r2SCAN meta-GGA predicts that Cu3In2KP2 (R-3m) (remark: without LO-TO splitting) has a highest Γ-point phonon frequency of 350 cm-1.
MACE-MPA-0 (machine-learned potential) gives Co2RuAl3 (P4/mmm) (remark: without LO-TO splitting) a highest Γ-point phonon frequency of 351 cm-1.